| Compound | Space group | System | measured | Method | Remark | Result |
|---|---|---|---|---|---|---|
| ScInO3 (scandium indium oxide) | R3c | (11-20) slab, 5.4-Å-thick slab | - | SCAN | doubtful: it includes the strain energy of another functional's geometry | surface energy 1.43 J/m^2 |
| MgO | Fm-3m | - | band gap = 7.5 eV (rocksalt, direct) | HSE06@PBE | - | computed largest gap near E_F 6.243 eV; computed energy gap between occupied and unoccupied states 6.243 eV |